| compound | space group | system | functional | remark | result |
|---|---|---|---|---|---|
| TlCdFBr₂ | P2₁/m | -1% biaxial strain in the (001) plane | Hartree-Fock | - | calculated band gap 10.22 eV |
| Cu₁₀AgAu | C2/m | - | DFT-PBEsol | - | density of states within about 0.4 eV of the Fermi level 0.305 states/eV per atom; shear modulus (Hill average) 52.45 GPa; Young's modulus (Hill average) 142.2 GPa; highest zone-centre vibration of the computed cell 249.5 cm⁻¹; energy of mixing from Cu5Au and Cu5Ag in the Cmmm structure -0.609 meV/atom; Poisson's ratio (Hill average) 0.355 |
| ordered In₀.₇₅Al₀.₂₅N | Pm | - | DFT-HSE06 | - | calculated smallest direct gap 1.437 eV |
| SnGe₇Si₄ | P3m1 | - | WC | - | formation energy 0.07 eV/atom |
| ZnAl₂Se₄ | I4̄2m | - | DFT-HSE06 | - | lowest optical phonon at the zone centre (negative if imaginary) 91.02 cm⁻¹ |
| ordered Cd₀.₂₅Zn₀.₇₅S₀.₇₅Te₀.₂₅ | Cm | +3% uniaxial strain along [100] | DFT-PBEsol | without LO-TO splitting | highest zone-center phonon 297 cm-1 |
| TiCo₂Al₂ | I4/mmm | - | DFT-HSE06 | doubtful: it relaxed to a cell whose proportions differ from the given one's by over 8% | calculated band gap 0.00 eV |
| Ba₂N₂H | C2/c | -1% biaxial strain in the (001) plane | r2SCAN+SOC | - | density of states within about 0.2 eV of the Fermi level 0.374 states/eV per atom; energy relative to the unstrained cell 0.563 meV/atom; mean in-plane stress, positive in tension -0.496 GPa |
| NbWVC₃ | Amm2 | - | MS-B86bl | - | formation energy -0.08 eV/atom |
| Mg₄BiSbAs₂O₁₂ | Amm2 | - | DFT-PBEsol | - | hole mass (harmonic mean over directions) 3.003 m_e; highest zone-centre vibration of the computed cell 928.5 cm⁻¹ |
| TaTi2S5Se | P3m1 | - | HSE06+D3(BJ) | - | density of states within about 0.2 eV of the Fermi level 0.218 states/eV per atom |
| TiAu₄ | I4/m | +2.4% biaxial strain in the (110) plane, other dimensions held | mBEEF | - | energy relative to the unstrained cell 20.20 meV/atom; mean in-plane stress, positive in tension 7.523 GPa |
| TaRuIrCu | Pmmm | - | BLYP | doubtful: it includes the strain energy of another functional's geometry | formation energy -0.27 eV/atom |
| Ga₂AlP₃ | Pmm2 | - | DFT-r2SCAN | - | volume 20.4 Å³/atom |
| Sc₂NaCuO₄ | R3̄m | 1 + 1 superlattice | SevenNet-l3i5 (machine-learned potential) | - | formation energy -2.50 eV/atom |
| Al₇NP₆ | I4̄m2 | - | evGW0@r2SCAN | - | calculated smallest direct gap 2.469 eV |